| formula | space group | method | result |
|---|---|---|---|
| Nb2Si | I4/mcm | r2SCAN | Δω = ω(compressed) − ω0 of the highest Raman-active mode at 1% linear compression 16.8 cm⁻¹ |
| Ga2MgSiN4 | I-42m, #121 | r2SCAN+rVV10 | E_form -1.03 eV atom⁻¹ |